Calculated properties

Q: What does r2SCAN0+SOC give for AlGa5InP7 [R3m] (on the lattice of InGa5AlAs7)?
A: The calculated electronic band gap is 2.47 eV.

Q: What does DFT (r2SCAN) give for SnRbH [P21/m]?
A: The formation energy is -0.27 eV per atom.

Q: What does DFT (r2SCAN) give for NiSrF6 [R-3] (remark: without LO-TO splitting)?
A: The ω_max(Γ) is 653 1/cm.

Q: What does DFT (PBEsol) give for ZnAg2GeS2Te2 [Fmm2] (remark: without LO-TO splitting)?
A: The ω_max(Γ) is 300 1/cm.